Computed values

Q: What does PET-OMat-S (machine-learned potential) give for Ge2N8Si3Sn (space group Cm)?
A: The enthalpy of formation is -0.35 eV per atom.

Q: What does PBE give for the (100) surface of Mg2SnSiN4 (space group I-4) (11.8 Å film)?
A: The surface energy γ is 2.76 J m⁻².

Q: What does PBEsol+U give for N2OTi2 (space group Cmc2_1)?
A: The conduction-band effective mass is 0.90 m₀.

Q: What does PBEsol give for the (100) surface of FeMoSi2 (space group P21) (13.9 Å film)?
A: The electron work function is 3.95 eV.

Q: What does PBE give for Pb at the Al position (Pb(Al)) in alpha-AlCaF5 (1 in 4)?
A: The a is 9.014 Å, the unit-cell parameter b is 6.536 Å, the c is 7.699 Å, the average distance from the dopant site to its 6 nearest neighbors is 2.238 Å and the per-atom volume change ΔV/V_0 is 7.343 %.

Q: What does WC give for FeTi(110) surface (space group Pm-3m) (8.2 Å film)?
A: The electron work function is 4.58 eV.

Task: estimate the PBEsol result for PTi(11-20) surface (space group P6_3/mmc) (6.9 Å film).
Answer: electron work function 4.40 eV

Q: What does r²SCAN+rVV10 give for an atomically thin sheet of BiSbSeTe2 (space group P2_1/m) (2 layers)?
A: The theoretical smallest direct gap is 0.726 eV.

Task: estimate the PBEsol result for NiAs-type CrSb.
Answer: magnetization M 1.40 μ_B/atom

Task: estimate the PET-OMat-S (machine-learned potential) result for a neutral Sn vacancy (V(Sn)) in C6Si5Sn (space group P3m1) (48-atom cell, from the pure elements).
Answer: formation energy 3.61 eV

Task: estimate the r²SCAN result for La at the Th position (La(Th)) in B4ThW (space group Cmmm) (1 in 4).
Answer: DOS near E_F (about ±0.4 eV) 0.273 states/eV per atom

Task: estimate the PET-OMat-S (machine-learned potential) result for Zr at the Nb position (Zr(Nb)) (site 1 of 2) in C2NbSi (space group P3m1) (1 in 8).
Answer: substitutional energy -0.56 eV

Q: What does vdW-DF2 give for a neutral Ga vacancy (4-fold site) in inverse spinel MgGa2O4 (space group Imma) (28-atom cell, from the pure elements) (remark: doubtful: it includes the strain energy of another functional's geometry)?
A: The formation energy is 9.00 eV.

Q: What does PBE give for O4TiZr(100) surface (space group Pmma) (5.8 Å film) (remark: doubtful: it includes the strain energy of another functional's geometry)?
A: The surface energy γ is 0.71 J m⁻².

Q: What does r²SCAN give for WIrO4 (space group I41md)?
A: The DOS near E_F (about ±0.4 eV) is 0.444 states/eV per atom.

Q: What does LDA give for FeMo2O8Rb(10-10) surface (space group P-3m1) (4.9 Å film)?
A: The surface energy γ is 1.97 J m⁻².

Task: estimate the PBEsol result for a neutral Al-on-Sb antisite defect (Al(Sb)) (site 6 of 6) in Al5GaSb6 (space group Pm) (24-atom cell, from the pure elements) (remark: doubtful).
Answer: formation energy 2.26 eV

Task: estimate the PBEsol result for SnGe3Si2N8 (space group Pm).
Answer: a 8.026 Å, unit-cell parameter b 3.077 Å and c 8.060 Å

Task: estimate the EAM (force field) result for Au(100) surface (space group I4/mmm) (15.2 Å film).
Answer: surface energy γ 1.49 J m⁻²
In the lab, Au (Fm-3m) shows a mean surface energy of 1.39 J/m² (polycrystal).

Q: What does MACE-MPA-0 (machine-learned potential) give for TiW (space group Pm-3m)?
A: The atomic volume is 15.9 Å³/atom.

Task: estimate the optB86b-vdW result for the (110) surface of TiWGe2Si2 (space group F222) (8.2 Å film).
Answer: DOS near E_F (about ±0.2 eV) 0.599 states/eV per atom

Task: estimate the revPBE result for B substituting for Si (site 2 of 2) in LuSi2NbO8 (space group I-4m2) (1 in 6).
Answer: total spin moment m_s of the cell 1 μ_B and highest spin moment of any atom 0.145 μ_B

Task: estimate the r²SCAN result for Hg at the In position (Hg(In)) in AlGaIn2O6 (space group P-6m2) (1 in 6) (remark: doubtful: it includes the strain energy of another functional's geometry).
Answer: substitutional energy 5.35 eV

Q: What does PBE+D3 give for P at the C position (P(C)) (site 1 of 2) in CSi (space group Cmc2_1) (under +2% of biaxial strain in the (11-20) plane, 1 in 16) (remark: doubtful: it includes the strain energy of another functional's geometry)?
A: The substitutional energy is 2.32 eV.